According to r²SCAN, one fluorine atom introduced into the amorphous Ti₄₂C₁₇N₄₁ structure (ensemble average over cells) (remark: not checked against measurements; a cell of the glass isn't fully settled; the settled glass's own saddles weren't calculated, which makes the barrier unsure; a learned potential made the glass) has a zero-point shift in the permeation activation energy relative to F₂(g) of 0.02 eV.